solid Fe(C12H28N2)Cl2 (C12H28N2 has SMILES CN(CCN(C)C(C)(C)C)C(C)(C)C), molecular crystal, space group C2/c, 2 formula units per primitive cell by rev-vdW-DF2 => mean r(Fe–Cl) 2.244 angstrom, mean r(Fe–N) 2.183 angstrom, shortest intermolecular Cl···H distance 2.76 angstrom, shortest H···H contact between neighboring molecules 2.24 angstrom, shortest intermolecular Cl···C distance 3.48 angstrom, shortest intermolecular Fe···C distance 4.28 angstrom